First-principles data

Calculations on barium strontium arsenide (Ba4SrAs4) (Cmce) with DFT (r2SCAN) yield a bulk modulus B of 36 GPa. With DFT (PBEsol), we obtain for the Mg-Ni-Ir compound MgNiIr (Imma) a bulk modulus B of 177 GPa. Calculations on CaScHf2N4 (R-3m) with DFT (r2SCAN) yield a bulk modulus B of 210 GPa. Calculations on Sr3NiCu2 (Pnma) with DFT (r2SCAN) yield a bulk modulus B of 30 GPa. Calculations on Cu7BeGe (Cm) with DFT (r2SCAN) yield a bulk modulus B of 152 GPa. With DFT (r2SCAN), we obtain for Ti2CsAs2O (Pmmn) a bulk modulus B of 26 GPa. With r2SCAN+rVV10, we obtain for lithium magnesium aluminum telluride (LiMg2AlTe4) (I-42m) a bulk modulus B of 35 GPa. With DFT (r2SCAN), we obtain for In2Cu2Se3S (C2) a bulk modulus B of 64 GPa. With DFT (r2SCAN), we obtain for titanium nitride (Ti3N) (P6_322) a bulk modulus B of 169 GPa. With DFT (r2SCAN), we obtain for the Y-Ru-In compound Y2Ru2In (P4/mbm) a bulk modulus B of 103 GPa. With DFT (r2SCAN), we obtain for zirconium tungsten boride (ZrW2B3) (Cmcm) a bulk modulus B of 293 GPa. Calculations on sodium lithium scandium telluride (NaLiSc2Te4) (P-3m1) with r2SCAN+rVV10 yield a bulk modulus B of 38 GPa.